Calculated properties

[rev-vdW-DF2] Al in place of one Ir atom in the top plane of the Ir(100) surface (remark: the real surface reconstructs, unlike this one): Al height above the topmost atoms of the clean surface = 0.11 Å, Al displacement from the ideal lattice site = 0.11 Å, nearest-neighbor Al–Ir distance = 2.72 Å, net charge on aluminum (Bader partitioning) = 1.61 e, largest atomic displacement in the host lattice = 0.03 Å
[rev-vdW-DF2] Al_Mo in Mo3Si(110) (Si-terminated, site depth 2.4 Å): Al height above the topmost atoms of the clean surface = -2.42 Å, Al displacement from the ideal lattice site = 0.06 Å, nearest-neighbor Al–Mo distance = 2.50 Å, nearest-neighbor Al–Si distance = 2.50 Å, net charge on aluminum (Bader partitioning) = 1.67 e, largest atomic displacement in the host lattice = 0.10 Å
[rev-vdW-DF2] Al in place of one Si atom 4.2 Å below the Ru/Si-terminated CsCl-type RuSi(110) surface: Al height above the topmost atoms of the clean surface = -4.22 Å, Al displacement from the ideal lattice site = 0.01 Å, nearest-neighbor Al–Ru distance = 2.54 Å, nearest-neighbor Al–Si distance = 2.90 Å, net charge on aluminum (Bader partitioning) = 2.03 e, largest atomic displacement in the host lattice = 0.05 Å
[rev-vdW-DF2] single aluminum atom substituted into the ruthenium lattice 2.3 Å beneath the (10-11) face: Al height above the topmost atoms of the clean surface = -2.31 Å, Al displacement from the ideal lattice site = 0.03 Å, nearest-neighbor Al–Ru distance = 2.60 Å, net charge on aluminum (Bader partitioning) = 1.95 e, largest atomic displacement in the host lattice = 0.04 Å
[rev-vdW-DF2] Al_Si in the surface plane of C54-TiSi2(111) (Si termination), axis convention a < b < c (remark: the clean surface is partly reconstructed): Al height above the topmost atoms of the clean surface = 0.26 Å, Al displacement from the ideal lattice site = 0.28 Å, nearest-neighbor Al–Si distance = 2.52 Å, nearest-neighbor Al–Ti distance = 2.69 Å, net charge on aluminum (Bader partitioning) = 0.44 e, largest atomic displacement in the host lattice = 0.12 Å
[rev-vdW-DF2] Al in place of one Sc atom 4.8 Å below the Sc-terminated ScSi(010) surface, axes c < a < b (remark: run without spin, though it may be magnetic): Al height above the topmost atoms of the clean surface = -4.73 Å, Al displacement from the ideal lattice site = 0.09 Å, nearest-neighbor Al–Si distance = 2.65 Å, net charge on aluminum (Bader partitioning) = 1.15 e, largest atomic displacement in the host lattice = 0.06 Å
[rev-vdW-DF2] Al in place of one Pt atom 4.0 Å below the Si-terminated PtSi(011) surface, axes b < a < c: Al height above the topmost atoms of the clean surface = -3.77 Å, Al displacement from the ideal lattice site = 0.25 Å, nearest-neighbor Al–Si distance = 2.53 Å, nearest-neighbor Al–Pt distance = 2.64 Å, net charge on aluminum (Bader partitioning) = 1.95 e, largest atomic displacement in the host lattice = 0.19 Å
[rev-vdW-DF2] Al substituting for one Pd atom in the first layer of the Pd(111) surface: Al height above the topmost atoms of the clean surface = -0.19 Å, Al displacement from the ideal lattice site = 0.19 Å, nearest-neighbor Al–Pd distance = 2.60 Å, net charge on aluminum (Bader partitioning) = 1.62 e, largest atomic displacement in the host lattice = 0.06 Å
[rev-vdW-DF2] Al in place of one Rh atom 4.3 Å below the Al/Rh-terminated RhAl(110) surface (remark: run without spin, though it may be magnetic): Al height above the topmost atoms of the clean surface = -4.23 Å, Al displacement from the ideal lattice site = 0.11 Å, nearest Al–Al distance for the Al atom = 2.67 Å, nearest-neighbor Al–Rh distance = 2.80 Å, net charge on aluminum (Bader partitioning) = 0.85 e, largest atomic displacement in the host lattice = 0.15 Å
[rev-vdW-DF2] Al in place of one Si atom 2.7 Å below the Si-terminated hexagonal MoSi2(10-11) surface: Al height above the topmost atoms of the clean surface = -2.74 Å, Al displacement from the ideal lattice site = 0.03 Å, nearest-neighbor Al–Si distance = 2.57 Å, nearest-neighbor Al–Mo distance = 2.58 Å, net charge on aluminum (Bader partitioning) = 1.64 e, largest atomic displacement in the host lattice = 0.07 Å
[rev-vdW-DF2] Al substituting for one Si atom at a depth of 2.6 Å in Si/Ti-terminated Ti5Si3(0001): Al height above the topmost atoms of the clean surface = -2.55 Å, Al displacement from the ideal lattice site = 0.05 Å, nearest-neighbor Al–Ti distance = 2.64 Å, nearest-neighbor Al–Si distance = 2.91 Å, net charge on aluminum (Bader partitioning) = -0.90 e, largest atomic displacement in the host lattice = 0.09 Å
[rev-vdW-DF2] Al in place of one Ru atom in the top plane of the Al/Ru-terminated RuAl(110) surface: Al height above the topmost atoms of the clean surface = 0.10 Å, Al displacement from the ideal lattice site = 0.12 Å, nearest Al–Al distance for the Al atom = 2.69 Å, nearest-neighbor Al–Ru distance = 2.82 Å, net charge on aluminum (Bader partitioning) = 0.48 e, largest atomic displacement in the host lattice = 0.18 Å